First-principles data

Calculations on the (001) surface of Zr2N (space group P42/mnm) (6.6 Å film) with r²SCAN+rVV10 yield a workfunction of 3.13 eV.
Calculations on the (10-10) surface of L11 NiCu (space group R-3m) (3.6 Å film) with DFT (PBE) yield a workfunction of 4.78 eV.